Computed values

r2SCAN+rVV10 gives Tl3Tb2BiSe6 [#12] a mean electron mass of 0.26 m_e.
r2SCAN gives NbRhPt4 [#12] an elastic constant (C46) of -29.0 GPa.
r2SCAN predicts that Nb4O5 [#137] has an electron mass (in the ab plane) of 2.9 m_e and an electron mass (along c) of 2.5 m_e.
r2SCAN predicts that NaTmGeO4 [#62] has an electron mass (along a) of 0.42 m_e, an electron mass (along c) of 0.45 m_e and an electron mass (along b) of 0.46 m_e.
r2SCAN gives RePO5 [#15] an energy of formation of -2.01 eV/atom.
r2SCAN predicts that β-CaAlF5 has an electron mass (along c) of 0.57 m_e, an electron mass (along b) of 0.58 m_e and an electron mass (normal to the bc plane) of 0.59 m_e.
r2SCAN predicts that ordered Na0.5Li0.5GaSi2O6 [#5] has an electron mass (at 2° from a) of 0.42 m_e, an electron mass (along b) of 0.45 m_e and an electron mass (at 2° from the normal to the ab plane) of 0.48 m_e.
r2SCAN gives Ba2Lu(BO3)2Cl [#11] a hole mass (along b) of 2.1 m_e, a hole mass (at 24° from [10−1]) of 3.8 m_e and a hole mass (at 7° from [101]) of 22 m_e.
HSE06 gives KPrSiSe4 [#4] (remark: 4f levels left out) a computed band gap of 2.93 eV.
r2SCAN predicts that the 121Sb Mössbauer spectrum of Ti2NiSb2 [P63/mmc] has a mean isomer shift against InSb of 2.02 mm/s.
r2SCAN predicts that NbMoNi14 [P4/mmm] has a quadrupole coupling size (Mo) of 0.833 MHz and a highest NQR line (Mo) of 0.250 MHz.
r2SCAN gives ScHf4Ru5 [#123] a computed band gap with spin-orbit coupling of 0.00 eV.
r2SCAN+U gives Sr2FeSnO6 [Fm-3m] a unscreened plasma energy of free electrons of 1.97 eV, a sunlight absorbed by an opaque piece of 74 %, a daylight through a 10 nm film of 87 % and a mean interband ε2 from 800 to 2500 nm of 7.9.
r2SCAN gives Mn3Rh5 [Amm2] a magnetisation of 0.35 T and a spin polarisation at Fermi level of 34 %.
r2SCAN+rVV10 predicts that C24H16Cl2Cu2N2O2 [#2] has a mean electron mass of 6.90 m_e.
r2SCAN predicts that SrCu4Si [#65] has a states at the Fermi level per eV per atom of its element (Sr 4d) of 0.68, a states at the Fermi level per eV per atom of its element (Cu 3d) of 0.12 and a states at the Fermi level per eV per atom of its element (Si 3p) of 0.51.